Relaxed structures from a DFT study of these cases:
- tricarbonyl(trimethylenemethane)ruthenium adsorbed on a full inhibitor layer of butanethiol (bound by BuSH → C4H9S* + ½ H2; 5.9 per nm²) on bare Cu(100)
- the reaction Ru(tmm)(CO)3 → Ru(tmm)(CO)2* + CO* (Ru(tmm)(CO)3 = tricarbonyl(trimethylenemethane)ruthenium) at a full inhibitor layer of butanethiol (bound by BuSH → C4H9S* + ½ H2; 5.9 per nm²) on bare Cu(100)
- the reaction [C4H9S]* + Ru(tmm)(CO)3 → [C4H9S]Ru(tmm)(CO)2* + CO (Ru(tmm)(CO)3 = tricarbonyl(trimethylenemethane)ruthenium) at a full inhibitor layer of butanethiol (bound by BuSH → C4H9S* + ½ H2; 5.9 per nm²) on bare Cu(100)
- tricarbonyl(trimethylenemethane)ruthenium adsorbed on a full inhibitor layer of butanethiol (bound by BuSH → C4H9S* + ½ H2; 5.9 per nm²), less one molecule per cell, on bare Cu(100)
- the reaction Ru(tmm)(CO)3 → Ru(tmm)(CO)2* + CO* (Ru(tmm)(CO)3 = tricarbonyl(trimethylenemethane)ruthenium) at a full inhibitor layer of butanethiol (bound by BuSH → C4H9S* + ½ H2; 5.9 per nm²), less one molecule per cell, on bare Cu(100)

They can include metastable forms and reference structures, such as a clean host or a free molecule. Learned potentials proposed many of the starting structures, and made any amorphous part.

A slab (C27Cu64H51O3RuS5), relaxed in r2SCAN+rVV10 with the first 32 atoms held:
151
Lattice="10.07 0 0 0 10.07 0 0 0 30" pbc="T T F"
Cu 1.259 1.259 6
Cu 3.776 1.259 6
Cu 6.294 1.259 6
Cu 8.811 1.259 6
Cu 1.259 3.776 6
Cu 3.776 3.776 6
Cu 6.294 3.776 6
Cu 8.811 3.776 6
Cu 1.259 6.294 6
Cu 3.776 6.294 6
Cu 6.294 6.294 6
Cu 8.811 6.294 6
Cu 1.259 8.811 6
Cu 3.776 8.811 6
Cu 6.294 8.811 6
Cu 8.811 8.811 6
Cu 0 0 7.78
Cu 2.518 0 7.78
Cu 5.035 0 7.78
Cu 7.552 0 7.78
Cu 0 2.518 7.78
Cu 2.518 2.518 7.78
Cu 5.035 2.518 7.78
Cu 7.552 2.518 7.78
Cu 0 5.035 7.78
Cu 2.518 5.035 7.78
Cu 5.035 5.035 7.78
Cu 7.552 5.035 7.78
Cu 0 7.552 7.78
Cu 2.518 7.552 7.78
Cu 5.035 7.552 7.78
Cu 7.552 7.552 7.78
Cu 3.772 1.25 9.548
Cu 6.301 1.254 9.549
Cu 1.251 3.78 9.55
Cu 6.303 3.769 9.547
Cu 6.302 6.319 9.541
Cu 1.24 1.238 9.552
Cu 8.804 1.254 9.584
Cu 3.773 3.777 9.583
Cu 8.828 3.771 9.63
Cu 1.256 6.303 9.557
Cu 3.778 6.307 9.558
Cu 8.83 6.308 9.585
Cu 1.256 8.805 9.585
Cu 3.767 8.822 9.635
Cu 6.308 8.811 9.6
Cu 8.794 8.794 9.578
Cu 0.005 0.015 11.331
Cu 2.528 2.54 11.303
Cu 4.95 2.587 11.337
Cu 2.59 4.96 11.345
Cu 5.006 5.003 11.31
Cu 7.587 5.013 11.323
Cu 7.517 0.032 11.43
Cu 10.068 2.528 11.406
Cu 7.601 2.571 11.371
Cu 10.055 4.984 11.383
Cu 0.043 7.523 11.431
Cu 7.535 7.516 11.426
Cu 2.573 7.594 11.388
Cu 5.001 7.598 11.38
Cu 2.534 10.057 11.422
Cu 4.985 10.054 11.364
S 6.172 1.382 12.754
S 6.225 6.122 12.803
S 1.413 6.191 12.784
S 8.866 8.854 12.795
S 1.467 1.424 12.933
H 7.66 3.823 13.866
H 3.218 2.2 14.396
H 8.583 5.206 14.389
H 5.818 9.102 14.423
C 2.142 2.071 14.546
C 6.451 5.461 14.517
C 9.317 9.174 14.543
H 4.304 9.963 14.493
C 6.034 1.159 14.582
C 7.695 4.61 14.631
H 3.178 4.754 14.588
C 1.557 6.155 14.627
H 0.336 9.105 14.577
H 9.048 0.146 14.731
H 1.694 3.06 14.667
H 5.555 4.875 14.726
H 3.676 6.415 14.832
C 5.314 9.941 14.921
H 7.051 1.168 14.982
H 5.506 2.034 14.972
H 0.76 5.49 14.975
H 1.338 7.166 14.981
C 2.914 5.68 15.111
H 9.06 2.38 15.214
H 6.479 6.317 15.196
H 8.927 7.206 15.303
H 7.569 8.309 15.432
C 8.656 8.242 15.534
H 2.316 0.2 15.588
C 1.833 1.175 15.731
H 0.759 0.982 15.771
H 9.968 3.633 16.045
C 7.826 3.966 16.005
C 9.041 3.055 16.075
H 6.918 3.392 16.21
H 5.069 7.564 16.332
H 3.531 8.41 16.4
C 5.256 9.714 16.426
C 2.883 5.442 16.62
H 4.431 3.922 16.664
H 7.877 4.738 16.783
H 2.045 4.773 16.839
C 4.555 8.416 16.782
H 6.274 9.714 16.834
H 4.747 0.485 16.904
H 3.34 2.001 17.036
H 9.06 2.449 16.987
C 9.057 8.573 16.969
C 2.269 1.779 17.062
H 5.006 5.523 17.12
H 2.651 6.379 17.137
H 0.077 8.505 17.067
H 1.765 2.74 17.201
C 4.159 4.838 17.194
H 8.797 9.618 17.182
H 8.663 6.614 17.794
H 7.297 7.723 17.914
H 4.515 8.249 17.862
C 8.386 7.655 17.981
H 2.445 9.971 18.14
C 1.957 0.874 18.246
H 4.028 4.581 18.249
H 0.881 0.696 18.327
O 6.235 2.131 18.359
O 0.225 4.568 18.753
H 8.675 7.897 19.007
C 6.863 2.754 19.083
H 2.297 1.316 19.186
C 9.356 4.253 19.327
C 6.869 5.33 20.299
O 6.255 6.295 20.281
Ru 7.872 3.703 20.401
H 8.389 0.969 21.044
H 9.955 1.918 21.194
C 8.876 1.905 21.286
H 6.289 1.899 21.948
C 6.823 2.815 22.169
C 8.252 2.784 22.227
H 9.957 4.125 22.307
C 8.877 4.062 22.371
H 6.294 3.54 22.775
H 8.392 4.814 22.981

A slab (C27Cu64H51O3RuS5), relaxed in r2SCAN+rVV10 with the first 32 atoms held:
151
Lattice="10.07 0 0 0 10.07 0 0 0 30" pbc="T T F"
Cu 1.259 1.259 6
Cu 3.776 1.259 6
Cu 6.294 1.259 6
Cu 8.811 1.259 6
Cu 1.259 3.776 6
Cu 3.776 3.776 6
Cu 6.294 3.776 6
Cu 8.811 3.776 6
Cu 1.259 6.294 6
Cu 3.776 6.294 6
Cu 6.294 6.294 6
Cu 8.811 6.294 6
Cu 1.259 8.811 6
Cu 3.776 8.811 6
Cu 6.294 8.811 6
Cu 8.811 8.811 6
Cu 0 0 7.78
Cu 2.518 0 7.78
Cu 5.035 0 7.78
Cu 7.552 0 7.78
Cu 0 2.518 7.78
Cu 2.518 2.518 7.78
Cu 5.035 2.518 7.78
Cu 7.552 2.518 7.78
Cu 0 5.035 7.78
Cu 2.518 5.035 7.78
Cu 5.035 5.035 7.78
Cu 7.552 5.035 7.78
Cu 0 7.552 7.78
Cu 2.518 7.552 7.78
Cu 5.035 7.552 7.78
Cu 7.552 7.552 7.78
Cu 6.313 1.238 9.548
Cu 1.253 3.782 9.548
Cu 6.299 3.771 9.534
Cu 1.247 6.312 9.543
Cu 6.3 6.313 9.548
Cu 1.254 1.247 9.556
Cu 8.806 1.244 9.583
Cu 3.763 1.252 9.561
Cu 3.776 3.77 9.585
Cu 8.808 3.777 9.617
Cu 3.779 6.303 9.556
Cu 8.818 6.314 9.587
Cu 1.233 8.821 9.609
Cu 3.779 8.817 9.623
Cu 6.301 8.8 9.587
Cu 8.829 8.801 9.593
Cu 5.013 2.541 11.299
Cu 10.03 2.561 11.335
Cu 2.575 4.988 11.313
Cu 4.993 4.969 11.327
Cu 7.566 4.996 11.324
Cu 7.527 0.009 11.357
Cu 7.553 2.532 11.371
Cu 2.567 2.562 11.355
Cu 10.035 5.003 11.365
Cu 7.525 7.517 11.435
Cu 0.014 7.554 11.447
Cu 2.555 7.595 11.37
Cu 4.991 7.589 11.373
Cu 2.553 10.05 11.368
Cu 5.008 10.058 11.388
Cu 0.03 0.065 11.466
S 6.203 6.112 12.812
S 1.383 6.187 12.755
S 5.988 1.381 12.95
S 1.266 1.477 12.87
S 8.721 8.865 12.853
H 8.077 4.138 13.931
H 3.881 1.821 14.008
H 5.107 8.969 14.236
H 8.652 5.751 14.276
C 4.89 1.721 14.415
H 9.641 1.348 14.549
C 0.523 1.884 14.528
H 0.311 2.957 14.506
H 2.633 4.209 14.52
C 6.551 5.511 14.535
C 7.965 4.976 14.632
C 1.574 6.083 14.582
H 7.197 8.374 14.612
C 8.118 8.961 14.593
H 3.473 9.458 14.555
H 5.803 4.744 14.736
H 3.66 5.614 14.695
H 5.21 2.691 14.799
H 7.848 10.008 14.757
H 1.72 7.107 14.936
C 2.709 5.182 15.022
H 0.62 5.719 14.97
C 4.457 9.352 15.029
H 6.383 6.349 15.217
H 9.432 7.447 15.337
C 4.95 0.649 15.486
H 1.767 0.475 15.568
C 9.118 8.457 15.611
H 10.023 9.077 15.581
C 1.414 1.505 15.696
H 2.308 2.137 15.69
H 7.692 2.481 15.739
H 4.103 7.366 15.836
H 5.971 0.562 15.878
C 8.341 4.522 16.041
H 9.417 4.314 16.064
C 4.387 8.361 16.18
H 4.332 0.985 16.331
C 7.584 3.276 16.483
C 2.667 5.011 16.54
H 6.518 3.473 16.606
H 4.111 3.397 16.673
H 8.176 5.343 16.748
H 5.354 8.276 16.686
H 1.787 4.413 16.801
H 4.792 5.005 16.936
H 3.657 8.677 16.932
C 0.71 1.631 17.046
H 2.51 5.989 17.01
H 7.657 7.787 17.038
C 8.546 8.429 17.026
H 9.913 0.961 17.065
C 3.919 4.375 17.121
H 0.31 2.644 17.158
H 8.201 9.429 17.311
H 7.96 2.895 17.433
H 9.898 6.909 17.778
C 9.559 7.916 18.041
H 2.068 0.316 18.11
H 0.372 8.56 18.073
C 1.64 1.318 18.21
H 2.47 2.028 18.246
H 3.833 4.239 18.201
O 6.718 5.619 18.908
H 9.137 7.878 19.049
H 1.118 1.362 19.169
O 1.197 4.652 19.364
C 7.438 4.998 19.543
O 8.184 1.204 19.641
C 0.179 4.409 19.825
C 8.335 2.277 20.011
Ru 8.602 4.034 20.72
C 8.778 5.663 22.245
H 7.995 6.409 22.184
C 7.158 3.885 22.427
H 6.338 4.59 22.369
H 9.786 6.041 22.367
H 6.895 2.869 22.691
C 9.509 3.403 22.667
H 0.463 3.729 22.8
C 8.46 4.37 22.766
H 9.298 2.376 22.937

A slab (C20Cu64H45S5), relaxed in r2SCAN+rVV10 with the first 32 atoms held:
134
Lattice="10.07 0 0 0 10.07 0 0 0 27.5" pbc="T T F"
Cu 1.259 1.259 6
Cu 3.776 1.259 6
Cu 6.294 1.259 6
Cu 8.811 1.259 6
Cu 1.259 3.776 6
Cu 3.776 3.776 6
Cu 6.294 3.776 6
Cu 8.811 3.776 6
Cu 1.259 6.294 6
Cu 3.776 6.294 6
Cu 6.294 6.294 6
Cu 8.811 6.294 6
Cu 1.259 8.811 6
Cu 3.776 8.811 6
Cu 6.294 8.811 6
Cu 8.811 8.811 6
Cu 0 0 7.78
Cu 2.518 0 7.78
Cu 5.035 0 7.78
Cu 7.552 0 7.78
Cu 0 2.518 7.78
Cu 2.518 2.518 7.78
Cu 5.035 2.518 7.78
Cu 7.552 2.518 7.78
Cu 0 5.035 7.78
Cu 2.518 5.035 7.78
Cu 5.035 5.035 7.78
Cu 7.552 5.035 7.78
Cu 0 7.552 7.78
Cu 2.518 7.552 7.78
Cu 5.035 7.552 7.78
Cu 7.552 7.552 7.78
Cu 1.235 1.237 9.549
Cu 3.776 1.246 9.547
Cu 1.249 3.787 9.546
Cu 6.307 3.772 9.546
Cu 6.302 6.315 9.545
Cu 6.295 1.25 9.555
Cu 8.8 1.251 9.581
Cu 3.778 3.782 9.576
Cu 8.828 3.771 9.629
Cu 1.26 6.304 9.563
Cu 3.784 6.31 9.562
Cu 8.834 6.309 9.589
Cu 1.254 8.805 9.585
Cu 3.772 8.821 9.639
Cu 6.307 8.813 9.608
Cu 8.793 8.791 9.583
Cu 10.063 0.011 11.329
Cu 2.529 2.543 11.273
Cu 4.946 2.588 11.33
Cu 2.599 4.96 11.346
Cu 5.012 5.002 11.314
Cu 7.603 5.007 11.334
Cu 7.517 0.026 11.437
Cu 10.059 2.531 11.401
Cu 7.6 2.567 11.368
Cu 10.063 4.987 11.384
Cu 0.043 7.529 11.445
Cu 7.54 7.517 11.42
Cu 2.578 7.603 11.389
Cu 5.008 7.596 11.394
Cu 4.976 10.049 11.387
Cu 2.525 10.058 11.418
S 6.179 1.409 12.755
S 6.242 6.116 12.805
S 1.435 6.203 12.789
S 8.867 8.865 12.829
S 1.457 1.449 12.903
H 7.651 3.844 14.022
H 3.248 2.287 14.268
H 8.591 5.255 14.415
C 2.18 2.149 14.464
H 0.405 9.278 14.516
C 6.18 1.356 14.6
H 1.723 3.136 14.581
C 6.469 5.547 14.552
C 1.564 6.287 14.63
H 6.098 9.288 14.605
C 9.384 9.254 14.551
H 9.044 0.204 14.747
C 7.703 4.688 14.721
H 3.198 4.902 14.747
H 5.562 4.996 14.808
H 4.546 10.056 14.818
H 7.219 1.483 14.911
H 5.61 2.224 14.945
H 3.678 6.584 14.869
H 1.333 7.318 14.904
H 0.768 5.642 15.012
C 5.6 0.054 15.111
C 2.912 5.866 15.182
H 6.517 6.448 15.169
H 9.122 7.259 15.296
H 2.368 0.282 15.506
H 9.149 2.544 15.534
C 8.88 8.283 15.597
C 1.936 1.276 15.678
H 7.789 8.334 15.659
H 0.862 1.126 15.816
C 7.86 4.173 16.148
H 10.016 3.925 16.183
C 9.112 3.321 16.303
H 6.975 3.586 16.418
C 5.742 9.984 16.624
C 2.85 5.757 16.707
H 5.7 7.826 16.688
H 3.597 2.041 16.807
H 7.888 5.016 16.848
H 4.114 8.571 16.814
C 2.523 1.88 16.949
H 4.35 4.209 16.909
H 0.515 8.575 16.877
H 6.802 10.05 16.898
H 1.998 5.121 16.976
C 9.492 8.577 16.965
H 5.249 0.755 17.122
H 2.087 2.871 17.108
H 2.63 6.742 17.136
C 5.159 8.671 17.119
H 4.977 5.834 17.153
H 9.164 2.837 17.282
C 4.117 5.189 17.332
H 9.221 9.595 17.27
H 9.398 6.571 17.772
H 2.72 0.017 18.045
C 9.061 7.579 18.029
H 7.972 7.551 18.125
C 2.285 1.011 18.176
H 5.204 8.579 18.206
H 1.215 0.879 18.356
H 4.008 5.068 18.412
H 9.477 7.829 19.007
H 2.724 1.453 19.072

A slab (C27Cu64H51O3RuS5), relaxed in r2SCAN+rVV10 with the first 32 atoms held:
151
Lattice="10.07 0 0 0 10.07 0 0 0 30" pbc="T T F"
Cu 1.259 1.259 6
Cu 3.776 1.259 6
Cu 6.294 1.259 6
Cu 8.811 1.259 6
Cu 1.259 3.776 6
Cu 3.776 3.776 6
Cu 6.294 3.776 6
Cu 8.811 3.776 6
Cu 1.259 6.294 6
Cu 3.776 6.294 6
Cu 6.294 6.294 6
Cu 8.811 6.294 6
Cu 1.259 8.811 6
Cu 3.776 8.811 6
Cu 6.294 8.811 6
Cu 8.811 8.811 6
Cu 0 0 7.78
Cu 2.518 0 7.78
Cu 5.035 0 7.78
Cu 7.552 0 7.78
Cu 0 2.518 7.78
Cu 2.518 2.518 7.78
Cu 5.035 2.518 7.78
Cu 7.552 2.518 7.78
Cu 0 5.035 7.78
Cu 2.518 5.035 7.78
Cu 5.035 5.035 7.78
Cu 7.552 5.035 7.78
Cu 0 7.552 7.78
Cu 2.518 7.552 7.78
Cu 5.035 7.552 7.78
Cu 7.552 7.552 7.78
Cu 1.233 1.226 9.548
Cu 3.781 1.247 9.531
Cu 6.316 1.256 9.548
Cu 1.245 3.791 9.549
Cu 6.302 6.311 9.531
Cu 8.81 1.253 9.591
Cu 3.784 3.785 9.567
Cu 6.314 3.774 9.557
Cu 8.827 3.773 9.643
Cu 1.252 6.297 9.559
Cu 3.771 6.31 9.556
Cu 8.822 6.306 9.599
Cu 1.25 8.804 9.585
Cu 3.755 8.819 9.634
Cu 6.304 8.819 9.587
Cu 8.794 8.79 9.588
Cu 2.536 2.538 11.233
Cu 4.965 2.587 11.326
Cu 2.589 4.961 11.34
Cu 5.007 5.003 11.3
Cu 4.991 10.065 11.335
Cu 10.062 10.05 11.342
Cu 0.022 2.51 11.407
Cu 7.613 2.569 11.379
Cu 7.58 5.021 11.367
Cu 10.049 4.982 11.399
Cu 2.538 7.579 11.385
Cu 4.977 7.616 11.369
Cu 7.546 7.55 11.389
Cu 2.524 10.062 11.418
Cu 7.546 0.019 11.452
Cu 0.029 7.528 11.451
S 6.16 1.344 12.75
S 6.156 6.249 12.75
S 1.362 6.184 12.822
S 1.555 1.501 12.948
S 8.887 8.91 12.948
H 8.426 2.754 13.978
H 8.448 5.192 14.036
H 3.516 2.339 14.062
H 2.147 3.434 14.242
H 6.238 3.867 14.202
C 2.455 2.388 14.319
H 5.537 8.964 14.271
H 4.122 9.985 14.257
H 9.102 0.638 14.506
C 5.957 0.982 14.549
C 5.95 5.941 14.565
C 1.048 6.742 14.56
H 10.034 6.85 14.603
H 1.496 7.736 14.613
H 0.367 9.583 14.644
C 9.349 9.648 14.586
H 4.872 5.955 14.738
C 5.084 9.833 14.763
C 8.705 3.259 14.908
H 9.795 3.281 14.945
C 6.582 4.612 14.929
C 8.105 4.651 14.928
H 6.96 0.849 14.956
H 5.523 1.872 15.008
H 6.412 6.789 15.083
H 1.149 4.852 15.586
H 2.649 5.767 15.611
H 2.446 0.743 15.692
C 2.177 1.803 15.691
H 8.347 2.657 15.749
C 1.559 5.861 15.68
H 7.603 9.032 15.69
H 8.459 5.222 15.798
C 8.691 9.01 15.794
H 1.105 1.848 15.908
H 6.216 4.278 15.911
H 8.968 7.954 15.865
H 4.046 7.569 16.059
H 2.834 8.844 16.055
C 4.859 9.569 16.247
C 3.782 8.532 16.5
H 4.015 2.538 16.55
H 4.588 0.435 16.738
H 5.795 9.253 16.719
C 2.945 2.53 16.793
H 2.635 3.577 16.81
H 8.777 0.701 17.035
C 1.166 6.454 17.039
H 1.262 7.544 16.992
C 9.112 9.728 17.078
H 0.137 9.767 17.121
H 0.103 6.256 17.219
H 3.615 8.377 17.568
O 10.044 3.454 17.667
C 6.156 6.635 17.742
H 3.056 6.101 18.036
O 6.646 5.695 18.15
H 3.124 0.888 18.206
C 2.737 1.909 18.169
C 9.093 3.746 18.243
C 1.989 5.938 18.213
H 7.48 9.071 18.348
C 8.572 9.066 18.339
H 1.676 1.871 18.42
H 1.839 4.871 18.378
H 8.909 8.027 18.408
O 6.107 1.616 18.489
C 6.632 2.603 18.762
H 3.25 2.482 18.946
H 1.722 6.462 19.135
H 8.912 9.587 19.237
Ru 7.622 4.096 19.363
H 9.718 5.482 20.747
H 8.213 6.541 20.71
C 8.637 5.543 20.755
H 9.511 3.062 21.104
C 8.434 3.18 21.116
C 6.472 4.555 21.245
H 5.985 5.524 21.217
C 7.889 4.498 21.369
H 7.879 2.319 21.469
H 5.878 3.731 21.619
